Simulation summary

crystal & space group & system & theory & calculated E_gap [eV] & expt. \\
\hline
orthorhombic zirconium disulphide & Pca21 & - & PBEsol & 0.8 & ZrS2 (phase not stated): band gap = 1.68 eV (single crystal, 298 K, indirect, E perpendicular to c, optical transmission) \\
Sb2Se2Te & - & sheet, +2.25% uniaxial strain in its plane, at right angles to a shortest lattice vector & PBE & 0.6 & - \\